## an O vacancy near the interface of amorphous ZrO2 on amorphous SiO2, 0.3 Å into the amorphous SiO2 from interface 2, at a site bonded to 1 Si + 2 Zr
DFT-HSE06 results
remark: one site in one model; includes a wider rearrangement of the stack; this method missed its lab check
(+2/0) charge transition level above the VBM of amorphous ZrO2: 4.19 eV
trap level (+2/0) below EC of a-ZrO2: 0.87 eV
(+2/0) charge transition level above the VBM of amorphous SiO2: 4.66 eV
trap level (+2/0) below EC of a-SiO2: 2.82 eV

## an O vacancy near the interface of amorphous ZrO2 on amorphous Al2O3, 0.1 Å into the amorphous Al2O3 from interface 1
DFT-HSE06 results
remark: one site in one model; includes a wider rearrangement of the stack; a lower structure may be missing; this method missed its lab check
(+2/0) charge transition level above the VBM of amorphous ZrO2: 4.10 eV